Computed values

r2SCAN predicts that the (110) surface of HfNiGe [F-43m] (10.2 Å film) has an electron work function of 4.16 eV.
r2SCAN+D3(BJ)+SOC predicts that the Ti6CSb2(111) surface [#225] (slab thickness = 14.3 Å) has an electron work function of 4.02 eV.
r2SCAN+SOC gives the PdGaF6(010) surface [#2] (slab thickness = 3.7 Å) an electron work function of 9.76 eV.
r2SCAN+rVV10 gives the Sc4NbCo5(101) surface [#123] (slab thickness = 12.1 Å) an electron work function of 3.70 eV.
HSE06 gives the ScPt2In(110) surface [#225] (slab thickness = 9.2 Å) (remark: doubtful) an electron work function of 4.12 eV.
r2SCAN gives the TiNiCuAl(110) surface [#216] (slab thickness = 10.4 Å) an electron work function of 4.33 eV.
HSE06 gives the (001) surface of SrPdIn [Pnma] (12.7 Å film) an electron work function of 2.60 eV.
r2SCAN predicts that a (001)-oriented slab of Ni4ZnO5 (film thickness ~7 Å, {110}-oriented with respect to the parent cubic axes) (remark: not the ground state; doubtful) has an electron work function of 4.13 eV.
PBEsol predicts that the Y2ScAu(010) surface [#44] (slab thickness = 10.2 Å) has an electron work function of 3.46 eV.
r2SCAN gives the MgLaSn(100) surface [#139] (slab thickness = 6.8 Å) an electron work function of 3.27 eV.
r2SCAN predicts that the TaAsTe(001) surface [#71] (slab thickness = 19.3 Å) has an electron work function of 4.91 eV.
rev-vdW-DF2 gives the SiSn(001) surface [#69] (H-terminated 21.9 Å slab) an electron work function of 4.20 eV.
PBEsol predicts that the Zr3N(10-10) surface [#167] (slab thickness = 8.1 Å) has an electron work function of 3.13 eV.
WC predicts that the MoPt2Ge3(010) surface [#26] (slab thickness = 9.3 Å) has an electron work function of 4.34 eV.
LDA gives the Hf4TiZn5(101) surface [#123] (slab thickness = 9.5 Å) an electron work function of 3.63 eV.
HSE06 predicts that the Ba2PtPdGa6(11-20) surface [#166] (slab thickness = 13.1 Å) has an electron work function of 3.62 eV.
LDA predicts that a (010)-oriented slab of Ti2Al (approximately 9 Å thick, with In on the outermost Al sites) (remark: doubtful) has an electron work function of 4.60 eV.
HSE06 gives the YScAu2Ga2(11-20) surface [#164] (slab thickness = 4.4 Å) an electron work function of 3.98 eV.
LDA gives the Y2ScIn2(100) surface [#127] (slab thickness = 15.6 Å) an electron work function of 3.57 eV.
HSE06 gives the (11-20) surface of Sc4InSnC2 [P-6m2] (6.6 Å film) an electron work function of 2.77 eV.
rev-vdW-DF2 predicts that a (001)-oriented slab of BaSnBi2 (about 9 Å thick, orientation given in the ordered crystal's axes, with arsenic in place of the outermost bismuth) (remark: doubtful: the cells may differ in a second way, such as a distortion that only some of them made, so their differences needn't come from the stated change) has an electron work function of 3.93 eV.
HSE12 predicts that the (0001) surface of Mg6In8Ga [R-3] (12.2 Å film) has an electron work function of 3.93 eV.
r2SCAN predicts that the InGaTe(11-20) surface [#156] (slab thickness = 10.4 Å) has an electron work function of 3.97 eV.
vdW-DF2 predicts that the Pd2Ni3(10-11) surface [#166] (slab thickness = 9.0 Å) has an electron work function of 5.25 eV.
vdW-DF predicts that the Pd2B(110) surface [#58] (slab thickness = 6.9 Å) has an electron work function of 4.29 eV.
optB88-vdW predicts that the Mg3Y2Au4(11-20) surface [#164] (slab thickness = 9.5 Å) has an electron work function of 3.36 eV.
r2SCAN gives the Pd5Ag3(110) surface [#69] (slab thickness = 11.4 Å) an electron work function of 4.98 eV.
PBEsol gives the RbSb2(110) surface [#12] (slab thickness = 15.9 Å) an electron work function of 3.84 eV.
PBEsol predicts that the Au6CuAl2(001) surface [#69] (slab thickness = 6.2 Å) has an electron work function of 4.80 eV.
PBEsol gives the La6C2N(010) surface [#12] (slab thickness = 3.6 Å) an electron work function of 2.45 eV.
PBEsol predicts that the (010) surface of Sr3Mg2Au3Sn [Amm2] (13.5 Å film) has an electron work function of 2.83 eV.
r2SCAN+D3(BJ) predicts that the Ti4AgAl5(110) surface [#123] (slab thickness = 4.0 Å) has an electron work function of 3.98 eV.